Simulation summary

Calculations on Ti at the Σ7 (321)[-111] symmetric tilt grain boundary in bcc Mo (substitutional at the most compressed Mo site, one solute per 0.93 nm²) with DFT-r2SCAN (remark: this method missed its lab check) yield a segregation energy relative to a substitutional site in bulk Mo (negative = favorable segregation) of 0.21 eV.